First-principles data

r²SCAN+U gives CeAl₂CmO₆ (#44) a distance to the convex hull of 2 meV per atom, a theoretical density of 8.36 g/cc and a total magnetic moment of 6 μB per formula unit.